First-principles data

With DFT-PBEsol, we obtain for kagome CoSn a shear modulus of 81 GPa and a modulus of elasticity of 204 GPa.
With r²SCAN+rVV10, we obtain for LaWN3 (space group R3c) a shear modulus of 60 GPa and a modulus of elasticity of 163 GPa.